Computed values

F_O-F_O in cubic yttrium sesquioxide (No. 206) (charge +1, spin 1/2, about C1 symmetry, nucleus: Y with 6 O at 2.28 to 2.33 Å, 3.89 Å from the atom with the most spin) was studied in hybrid DFT (HSE06) (remark: hardly checked against measurements for such a metal; this charge is never the stable one; the orbital term is left out, and may be large; the isotropic part lacks core polarization), where its isotropic HFCC of ⁸⁹Y equals -19.0 MHz and its anisotropic ⁸⁹Y hyperfine parameter b (A∥ = a + 2b) equals -1.11 MHz.
the reaction of HOCl with SiH2(GeH3)2 in water to give HCl and SiH(OH)(GeH3)2 (undissociated molecules at 1 mol/L in pure water, no explicit solvent) was studied in LC-ωPBE-D3(BJ)/SMD//B3LYP-D4 (remark: checked against only a few measurements), where its Gibbs free energy of reaction at 25 °C equals -321.2 kJ mol⁻¹.
Within HSE06 on r2SCAN geometries, a Zn atom (neighbours O at 1.88, 1.90, 2.14 and 2.16 Å; nearest metal Ga at 2.85 Å; 5.14 Å from the defect) at an O vacancy holding one H (charge 0; as H on metal; the missing O was bonded to 3 In; nearest metals In at 2.1 Å, In at 2.2 Å, In at 2.3 Å, Ga at 3.0 Å and Zn at 3.4 Å) in amorphous multicomponent oxide with In, Ga and Zn cations in a mole ratio of 4:2:3 (remark: a learned potential made the glass; it may ionize in a larger cell; this form is never the stable one in HSE06) is found to have a s-like net spin within the atom's PAW radius of 0.003 electrons, an atomic p spin population (PAW sphere) of 0.003 electrons and a spin-up minus spin-down d occupation in the atom's PAW sphere of 0.003 electrons.
Within ωB97M-V without VV10//ωB97X-D3(BJ), gaseous NbCl5(NHMe2) (name: pentachloro(dimethylamine)niobium) (remark: not checked against measurements) is found to have an electronic contribution to the mean static polarizability of 23.2 Å3.
Cl_O-Ge_Al in α-aluminum(III) oxide (charge -1, spin 1/2, about C1 symmetry, nucleus: O with 3 Al at 1.78 to 1.88 Å, 2.84 Å from the atom with the most spin) was studied in r2SCAN on HSE06 geometries, where its CQ(¹⁷O) equals 3.36 MHz and its Voronoi spin population of the atom equals 0.039 electrons.
The recoil ejection of Cl from the surface of surface formed when 1.6 Cl atoms per nm² are added to clean Ge(100) with p(2×2) dimer buckling (kick along the outward normal to the Cl atom, which has 1 Cl-Ge bond to the surface and is outermost, 1.28 nm² cell at 0 K) was studied in DFT (r2SCAN) (remark: Bader's method divides the host's own bonds unreliably), where its mean Bader charge on the bonded Ge neighbors before the kick equals 0.46 e.
Within DFT (r2SCAN), Pd in solid solution in cubic TiC (titanium(IV) carbide) (No. 225) (rich limits set by the pure elements or spontaneous vacancies, ignoring other compounds) (remark: this method missed its lab check) is found to have an activation energy for C-vacancy-mediated diffusion at equilibrium under Ti-rich conditions, referenced to the most stable site of 2.66 eV and an equilibrium activation energy for diffusion by the C vacancy mechanism, relative to its most stable site (C-rich limit) of 4.85 eV.
Within DFT (r2SCAN), Zr_W in a-Ni55W45 (mean over sites) (remark: not checked against measurements; a learned potential made the glass; only 1 site gave a value; sites were chosen for an easy hop of the host's atom) is found to have a vacancy binding energy, Eb, with a neighbouring W vacancy (positive if attractive) of 0.45 eV.
Within hybrid DFT (HSE06), a Si vacancy near the interface of nitrided SiO2 on the polar faces of 4H-SiC (5.8 Å into the 4H-SiC from interface 1, the Si face, (0001), of 4H-SiC against nitrided SiO2, at a site bonded to 4 C) (remark: one site in one model; the defect moves or rebonds away from this site; includes a wider rearrangement of the stack; this method missed its lab check) is found to have an ε(+1/0) − E_VBM, a-SiO2 of 4.45 eV and a depth of the (+1/0) defect level below the conduction band edge of amorphous SiO2 of 3.02 eV.
zinc-blende AlN doped with 12.5% Ca on the cation sublattice and compensated by 4.17% vacancies on the N sublattice (stress-free, one quasi-random Al42Ca6N46 cell) was studied in DFT (r2SCAN) (remark: not checked against measurements), where its energy relative to the wurtzite-type (B4) structure equals 109.3 meV per formula unit.
Within rev-vdW-DF2, a single nitrogen adatom supported on monolayer SnS2 in the 1T phase (remark: the same calculation in r2SCAN+rVV10 missed its lab check on barriers; the adatom is metastable, as it's lower once it enters or rearranges the surface; it may sink or react before it hops) is found to have an adatom migration barrier for hopping in the most favorable direction of 0.987 eV.
Ca on Ga's site next to Zr on Ga's site in β-Ga2O3 (C2/m) (charge +1, spin 1/2, on the Ga site with 6 O at a mean 2.00 Å and the Ga site with 6 O at a mean 2.00 Å, about C1 symmetry, nucleus: Ga with 4 O at 1.80 to 1.91 Å, 1.91 Å from the atom with the most spin) was studied in PBEsol on HSE06 geometries (remark: the isotropic part lacks core polarization), where its A_iso(⁶⁹Ga) equals -55.3 MHz and its dipolar hyperfine coupling T(⁶⁹Ga) (A∥ = A_iso + 2T) equals 1.50 MHz.
The Se_O defect in monoclinic zirconium(IV) oxide (No. 14) (on the O site with 3 Zr neighbours at a mean 2.09 Å, net spin 1 μB at charge +3 and 0 μB at charge +2) was studied in hybrid DFT (HSE06) (remark: it has rearranged away from the named sites; one charge is never the lowest (negative U); such energies were too low in their lab check), where its vertical emission energy for recombination of a conduction band electron with the defect in charge state +3 equals 2.88 eV and its E_opt (vertical), electron photoionization to the conduction band from charge +2 equals 4.86 eV.
the reaction Ru(CH2C(CH)CH2)(CO)3* → Ru(CO)3* + CH2C(CH)CH2* on Ru(0001) precovered with 12.6 O per nm² (1.59 nm² cell) was studied in rev-vdW-DF2 (remark: this method missed its lab check on clean surfaces' barriers; the barrier may be too high, as the path starts above the reactants' lowest state; it binds differently on the clean surface; the clean surface's cell may differ in width; the clean surface's value is doubtful), where its ΔΔE_TS (covered − clean, each vs. gas phase) equals 4.96 eV.
Within harmonic transition-state theory on optB88-vdW//rev-vdW-DF2, the reaction Rh(EtCp)(chd)* → Rh(chd)* + (EtCp)* on Rh(111) precovered with 7.6 O per nm² (1.57 nm² cell, chd: 1,3-cyclohexadiene) (remark: the same calculation in rev-vdW-DF2 missed its lab check on clean surfaces' barriers; the layer has a lower arrangement that the search missed; counts from the reactant's rearranged layer; the top may be too high, as its layer is in a higher form than the reactant's; the search may have missed a lower arrangement of the layer; any barrier to entering the layer is left out; DFT didn't follow the whole path; may be too fast, as any rise to the separated fragments isn't counted) is found to have a base-10 logarithm of the reaction probability per incident gas molecule at 300 °C, if not blocked by the layer of -3.5.
the gas-phase abstraction Ni(EtCp)2 + OH → Ni(cyclo[C(CH2CH2)CHCHCHCH])(EtCp) + H2O was studied in ωB97X-D3(BJ), where its Hirshfeld atomic charge of nickel in product 1 equals 0.19 e, its length of the newly formed O–H bond in the second product equals 0.96 Å, its MBO of the newly formed O–H bond in product 2 equals 1.00 and its partial atomic charge of oxygen in the second product (Hirshfeld method) equals -0.33 e.
Within rev-vdW-DF2, an ordered monolayer of the carboxylic acid C7H5F9O2 (R-COOH → RCOO* + H*, R = 1H,1H,2H,2H-perfluorohexyl, H* on a surface anion) on uncoated rutile-phase TiO2(110) (3.49 molecules per nm², 2 per cell) (remark: this kind of calculation missed its lab check; sensitive to the slab's thickness; such changes were mostly too negative; protons moved, so the layer isn't quite the equation's product) is found to have a work function change upon coating (vacuum level shift, no band bending) of 0.20 eV.
Within rev-vdW-DF2, O in a subsurface interstitial site below the Al-terminated (110) face of TiAl in the γ phase (indices of the four-atom cell, the most weakly bound atom of an adsorbed layer of 10.2 O atoms/nm² (7 per cell), with the others left on the surface, most stable site 2.15 to 5 Å deep) is found to have a greatest distance moved by a host atom under the combined influence of the cell's O atoms of 0.61 Å and a host deformation energy E_def (per cell, all O atoms combined) of 2.12 eV.
Within DFT (r2SCAN), a Zn atom (bonded to 4 O; 2.37 Å from the defect) at interstitial H (charge +1; as a hydroxyl; nearest metals Zn at 2.4 Å, Zn at 2.4 Å, In at 2.7 Å, In at 2.9 Å and Ga at 3.0 Å) in amorphous multicomponent oxide with In, Ga and Zn cations in a mole ratio of 3:1:1 (remark: such values missed their lab check; a learned potential made the glass) is found to have an electric quadrupole interaction constant C_Q(⁶⁷Zn) of 6.9 MHz and an EFG asymmetry parameter η of 0.68.
Within rev-vdW-DF2, atomic C on O-precovered Ir(111) (9.7 O/nm²) (1.03 nm² cell) (remark: this method missed its lab check on clean surfaces; the layer rearranges into a higher form than its reference, and a lower one may exist; the search may have missed a lower arrangement of the layer) is found to have a ΔE_form (ref. CH4(g) and H2(g)) of 3.07 eV and an adsorption energy penalty vs. the clean surface (positive = weaker binding) of 1.69 eV.
Within rev-vdW-DF2, the reaction Ru(tmm)(CO)3* → Ru(CO)3* + tmm* on Al-terminated RuAl(100) precovered with 6.2 CH3 per nm² (1.61 nm² cell, tmm: trimethylenemethane) (remark: this method missed its lab check on clean surfaces' barriers; a lower path may have been missed; DFT didn't follow the whole path; the saddle is mainly another motion than the bond's breaking) is found to have an activation barrier relative to the adsorbed reactant of 1.50 eV and a TS energy vs. gas-phase reactant of 0.88 eV.
a polar Pca2_1 Hf0.5Zr0.5O2(001) slab between the (110) faces of two molybdenum electrodes shorted together (8 cation planes thick, ordered alloy, bcc Mo strained to fit the film, single domain, polarization counted from cubic fluorite, with Sn in place of all the outermost cations at its top interface, polarized away from the top interface, at the interface that the polarization points away from) was studied in r2SCAN+rVV10 (remark: not checked against measurements; an interface reacted), where its areal density of O(film)–Mo(electrode) contacts equals 21.5 per nm², its smallest interatomic separation between film-side O and electrode-side Mo equals 1.98 Å, its interatomic distance averaged over O(film)···Mo(electrode) contacts equals 2.09 Å, its areal density of Sn(film)–Mo(electrode) contacts equals 16.4 per nm², its smallest interatomic separation between film-side Sn and electrode-side Mo equals 2.81 Å and its interatomic distance averaged over Sn(film)···Mo(electrode) contacts equals 3.20 Å.
A Ga atom (bonded to 4 O; 2.07 Å from the defect) at an O vacancy (charge +2; the missing O was bonded to 2 Ga and 2 Zn; nearest metals Ga at 2.1 Å, Zn at 2.2 Å, Zn at 2.4 Å, Ga at 2.4 Å and Zn at 3.2 Å) in amorphous multicomponent oxide with In, Ga and Zn cations in a mole ratio of 2:1:3 was studied in LAK on r2SCAN geometries (remark: such values missed their lab check; a learned potential made the glass), where its ⁷¹Ga quadrupolar coupling constant C_Q equals 32.3 MHz.
Within r2SCAN+rVV10, one V atom on free-standing graphene with a six-atom hole (one ring) whose 6 rim atoms each carry one F (at the transition state for passing through) is found to have a magnitude of z relative to the sheet midplane of 1.40 Å, a QB(V) of 1.24 e, a Hirshfeld-partitioned spin magnetization on V of 2.87 μ_B, a N↑ − N↓ of 3 μ_B, a distance of closest approach between V and F atoms of 1.94 Å and a distance of closest approach between V and C atoms of 2.01 Å.
Be on Ga's site next to Te on As's site in CuAu-I ordered InGaAs2 (P-4m2) (In and Ga in alternate (001) planes (the real alloy is mostly random), charge 0, Cs symmetry, local vibrational mode: the highest of 3, mainly a stretch of As-Be) was studied in RPBE at r2SCAN's lattice, where its harmonic vibrational frequency (64-site supercell, single k-point) equals 502 cm-1.
Within hybrid DFT (HSE06), Ba_Hf-N_O in baddeleyite-type hafnium(IV) oxide (charge +2, spin 1/2, on the O site with 3 Hf at a mean 2.08 Å, about C1 symmetry, nucleus: Hf with 7 O at 2.06 to 2.23 Å and 1 N at 2.67 Å, 2.67 Å from the atom with the most spin) (remark: the isotropic part lacks core polarization) is found to have a hafnium-177 hyperfine interaction tensor eigenvalue closest to zero of 7.00 MHz, a principal component of A(¹⁷⁷Hf) with the second-largest magnitude of 7.70 MHz and a ¹⁷⁷Hf principal hyperfine coupling constant (largest in magnitude) of 13.9 MHz.
Within DFT (r2SCAN), MgZnO2 (Pmc21) with Mo on 6.25% of the Zn sites (1.3×10²¹ cm⁻³) (ordered alloy, periodic array of neutral dopants, at the undoped r2SCAN lattice, site symmetry 1) (remark: not checked against measurements; another form is close in energy, and other methods may prefer it) is found to have an average relative lattice constant change expected on relaxing the supercell of 0.296 %, a relative change in the a lattice constant if the cell were allowed to relax of 0.206 %, a strain along the b lattice vector with the cell unconstrained of 0.729 %, a Δc/c upon cell relaxation of -0.048 %, a lattice strain Δa/a0 normalised by the number of dopant atoms per unit volume of 2.23 Å3 and a theoretical ΔEg from dopant-induced strain only of -0.028 eV.
Within binary-encounter-Bethe (BEB) theory on Hartree-Fock orbitals with an ωB97M-V threshold, gaseous ZrCl3(hfac) (name: trichloro(hexafluoroacetylacetonato)zirconium) (remark: not checked against measurements) is found to have a Maxwellian EII rate coefficient at kT_e = 2 eV of 2.2e-16 m³/s, a Maxwellian EII rate coefficient at kT_e = 3 eV of 2.5e-15 m³/s, a Maxwellian EII rate coefficient at kT_e = 5 eV of 2.1e-14 m³/s and a Maxwellian EII rate coefficient at kT_e = 10 eV of 1.3e-13 m³/s.
Within LAK on r2SCAN geometries, an O atom (bonded to 3 Ga at 1.81 to 2.03 Å) in amorphous oxide of Ga and Zn in the atomic ratio 5:1 (defect-free, quenched sample 4) (remark: such values missed their lab check; a learned potential made the glass) is found to have a C_Q(¹⁷O) of 4.91 MHz.
An O atom (bonded to 1 In, 2 Ga and 1 Zn; 2.72 Å from the defect) at an O vacancy holding one H (charge +1; as H on metal; the missing O was bonded to 3 Ga and 1 Zn; nearest metals Ga at 1.8 Å, Ga at 2.0 Å, Ga at 2.4 Å, Zn at 2.6 Å and Ga at 3.6 Å) in amorphous In-Ga-Zn oxide (In:Ga:Zn = 1:4:1) was studied in HSE06 on r2SCAN geometries (remark: such values missed their lab check; a learned potential made the glass), where its C_Q(¹⁷O) equals -2.09 MHz.
Within hybrid DFT (HSE06), Co on Hf's site in HfSiO4 (I41/amd) (charge -3, spin 1, about C2v symmetry, nucleus: Co with 6 O at 2.15 to 2.28 Å, part of the defect and with the most spin) (remark: transition-metal guests' couplings missed their lab check; the orbital term is left out, and may be large) is found to have an A_iso(⁵⁹Co) of -198 MHz and a ⁵⁹Co dipolar hyperfine term A_dip (A∥ = A_iso + 2A_dip) of 17.1 MHz.
the surface reaction COH* → CO* + H* over θ-CuAl2(101) (Al/Cu termination) was studied in optB88-vdW//rev-vdW-DF2 (remark: the same calculation in rev-vdW-DF2 missed its lab check), where its activation barrier relative to the adsorbed reactant equals 0.51 eV.